Simulation summary

hafnium disilicide (space group #63), unsupported 1.82-nm-thick nanosheet with (001) faces, made, number of atomic layers: 10, T: 300 K, transport axis: [1-10] by RPBE on rescaled r2SCAN geometries (remark: not checked against measurements) => Sharvin conductance per unit width with E_F shifted by -0.2 eV 5.86 G₀/nm, Sharvin conductance per unit width with E_F shifted by -0.1 eV 5.46 G₀/nm, Sharvin conductance per unit width with E_F shifted by +0.1 eV 2.78 G₀/nm, Sharvin conductance per unit width with E_F shifted by +0.2 eV 1.86 G₀/nm
osmium monosilicide (space group #221), unsupported 0.21-nm-thick nanosheet with (110) faces, made, 1 monolayer, 300 K, transport along [1-10] by PBEsol on rescaled r2SCAN geometries (remark: not checked against measurements) => ballistic-limit G/W 4.13 G₀/nm, G_ballistic/A 1.54 ×10¹⁵ S/m², ballistic conductance per unit area relative to bulk 3.28, σ/σ_bulk (same constant τ) 2.87, ratio of majority-spin to total ballistic conductance 47 %